Q: What does hybrid DFT (HSE06) give for interstitial H inside the layer of free-standing monolayer InSe?
A: The equilibrium charge state at midgap is 1 e, the most positive stable charge state is 1 e and the lowest accessible stable charge state q is -1 e.

Q: What does r2SCAN+rVV10 give for phosphorus atom replacing sulfur in a free-standing 1T-PtS2 monolayer?
A: The equilibrium charge state at midgap is 0.00 e.

Q: What does r2SCAN+rVV10 give for Co_Te defect in a free-standing 2H-MoTe2 monolayer?
A: The equilibrium charge state at midgap is 0.00 e.

Task: estimate the hybrid DFT (HSE06) result for intralayer H interstitial in free-standing monolayer 1T-ZrS2.
Answer: equilibrium charge state at midgap 1 e, most positive stable charge state 1 e and lowest accessible stable charge state q -1 e

Q: What does dielectric-dependent range-separated hybrid r2SCAN give for V_S–P_S vacancy–substitution complex, coplanar, in isolated monolayer 2H-WS2 (remark: a charge is only barely stable)?
A: The equilibrium charge state at midgap is -1 e, the most positive stable charge state is 1 e and the lowest accessible stable charge state q is -1 e.

Task: estimate the dielectric-dependent range-separated hybrid r2SCAN result for substitutional Nb on the B site (Nb_B) in freestanding monolayer h-BN.
Answer: equilibrium charge state at midgap 0.00 e, most positive stable charge state 1 e and lowest accessible stable charge state q -1 e

Q: What does dielectric-dependent range-separated hybrid r2SCAN give for Cl on Se's site beside Cl on Se's site in the same plane in free-standing monolayer 2H-WSe2?
A: The equilibrium charge state at midgap is 1 e, the most positive stable charge state is 2 e and the lowest accessible stable charge state q is -1 e.

Task: estimate the rev-vdW-DF2 result for vanadium on Mo's site beside a vacancy of Se in free-standing monolayer 2H-MoSe2.
Answer: equilibrium charge state at midgap -1 e

Task: estimate the rev-vdW-DF2 result for Hf_S defect in a free-standing 2H-MoS2 monolayer.
Answer: equilibrium charge state at midgap 0.00 e

Task: estimate the dielectric-dependent range-separated hybrid r2SCAN result for In_Sn point defect in unsupported puckered 2D SnSe.
Answer: equilibrium charge state at midgap -1 e, most positive stable charge state 1 e and lowest accessible stable charge state q -1 e

Q: What does hybrid DFT (HSE06) give for O_S point defect in unsupported puckered 2D GeS?
A: The equilibrium charge state at midgap is 0.00 e and the sole stable charge state is 0.00 e.

Q: What does r2SCAN+rVV10 give for Au adsorbed on free-standing single-layer GaSe?
A: The equilibrium charge state at midgap is 0.00 e.